Rb$_{2}$H$_{2}$Te (C2/c) by PET-OMat-S (machine-learned potential) → VRH shear modulus G 6.87 GPa, E$_{Hill}$ 16.99 GPa, isotropic Poisson ratio (VRH) 0.236, aggregate compressional wave velocity V$_{P}$ 2.523 km/s, transverse sound velocity v$_{t}$ of the polycrystalline aggregate 1.483 km/s, elastic-constant Debye temperature T$_{D}$ 154.2 K
NaGeP (P3m1) by PET-OMat-S+D3(BJ) (machine-learned potential) → VRH shear modulus G 25.90 GPa, E$_{Hill}$ 64.26 GPa, C$_{11}$ 103.8 GPa, C$_{12}$ 20.69 GPa, C$_{13}$ 19.29 GPa, C$_{33}$ 58.55 GPa
Ru-Rh-Ti compound RuRh$_{4}$Ti$_{5}$ (P4/mmm) by SevenNet-0 (machine-learned potential) (remark: doubtful: it relaxed to a cell whose proportions differ from the given one's by over 8%) → VRH shear modulus G 19.82 GPa, E$_{Hill}$ 57.39 GPa, C$_{11}$ 200.6 GPa, C$_{12}$ 173.8 GPa, C$_{13}$ 178.5 GPa, C$_{33}$ 183.2 GPa
CuAgHgSiTe$_{4}$ (I-4) by PET-OMat-S (machine-learned potential) → VRH shear modulus G 16.34 GPa, E$_{Hill}$ 43.44 GPa, ω$_{max}$(Γ) of the simulation cell 326.0 cm^-1, ΔE$_{mix}$ vs. I-42m Cu$_{2}$HgSiTe$_{4}$ and I-42m Ag$_{2}$HgSiTe$_{4}$ 0.597 meV per atom, isotropic Poisson ratio (VRH) 0.329, aggregate compressional wave velocity V$_{P}$ 3.220 km/s
Ga2AlAsSb2 (P3m1) by PET-OMat-S (machine-learned potential) → VRH shear modulus G 29.72 GPa, E$_{Hill}$ 74.19 GPa, C$_{11}$ 92.80 GPa, C$_{12}$ 29.66 GPa, C$_{13}$ 23.29 GPa, C$_{33}$ 104.3 GPa
Li2CrO2 (P-3m1) by MACE-MPA-0 (machine-learned potential) (remark: not the ground state) → VRH shear modulus G 30.15 GPa, E$_{Hill}$ 80.73 GPa, C$_{11}$ 181.7 GPa, C$_{12}$ 51.17 GPa, C$_{13}$ 34.37 GPa, C$_{33}$ 152.8 GPa
Hg$_{3}$Zn$_{3}$S$_{2}$Te$_{4}$ (P3m1) by MACE-MPA-0 (machine-learned potential) → VRH shear modulus G 14.47 GPa, E$_{Hill}$ 38.88 GPa, C$_{11}$ 59.21 GPa, C$_{12}$ 36.72 GPa, C$_{13}$ 26.05 GPa, C$_{33}$ 78.33 GPa
SrCaIr$_{2}$Fe$_{2}$Si$_{4}$ (C222) by PET-OMat-S (machine-learned potential) → VRH shear modulus G 71.43 GPa, E$_{Hill}$ 172.9 GPa, isotropic Poisson ratio (VRH) 0.211, aggregate compressional wave velocity V$_{P}$ 5.187 km/s, transverse sound velocity v$_{t}$ of the polycrystalline aggregate 3.140 km/s, elastic-constant Debye temperature T$_{D}$ 402.9 K
Sn4SSe2Te (Cmmm) by DFT (PBEsol) → VRH shear modulus G 29.54 GPa, E$_{Hill}$ 74.95 GPa, isotropic Poisson ratio (VRH) 0.269, aggregate compressional wave velocity V$_{P}$ 3.892 km/s, transverse sound velocity v$_{t}$ of the polycrystalline aggregate 2.188 km/s, elastic-constant Debye temperature T$_{D}$ 242.6 K
V$_{4}$GaAlN$_{2}$ (vanadium gallium aluminum nitride) (P-6m2) by PET-MAD-S 1.6 (machine-learned potential) → VRH shear modulus G 125.7 GPa, E$_{Hill}$ 311.0 GPa, C$_{11}$ 317.6 GPa, C$_{12}$ 89.26 GPa, C$_{13}$ 142.0 GPa, C$_{33}$ 435.0 GPa
Sr$_{3}$Ti$_{2}$SnO$_{9}$ (strontium titanium tin oxide) (P-3m1) by DFT (PBEsol) → VRH shear modulus G 105.3 GPa, E$_{Hill}$ 263.1 GPa, C$_{11}$ 313.4 GPa, C$_{12}$ 105.7 GPa, C$_{13}$ 109.3 GPa
ZnTaF$_{6}$ (zinc tantalum fluoride) (P312) by MACE-MPA-0 (machine-learned potential) → VRH shear modulus G 9.07 GPa, E$_{Hill}$ 23.59 GPa, C$_{11}$ 34.15 GPa, C$_{12}$ 9.49 GPa, C$_{13}$ 9.11 GPa, C$_{33}$ 56.89 GPa